DFT results

An O atom (bonded to 1 In and 2 Ga; 2.93 Å from the defect) at interstitial H (charge -1; as a hydroxyl; nearest metals Zn at 2.6 Å, Zn at 2.7 Å, In at 2.7 Å, Ga at 3.1 Å and Ga at 3.3 Å) in InGaZnO$_{4}$ in the amorphous phase was studied in DFT (r2SCAN) (remark: not checked against measurements; a learned potential made the glass; metals trap two of the electrons, and in HSE06 such forms are almost never as stable as charge +1; includes a lasting rearrangement of the glass; without the cell's charged background, about 0.2 eV higher per unit of positive charge; with the core hole its sign may differ), where its initial-state O 1s core-level shift (CLS) from the mean O binding energy in the defect-free film equals -0.26 eV and its initial-state O 1s core-level binding energy shift relative to the same atom in the defect-free structure equals -0.43 eV.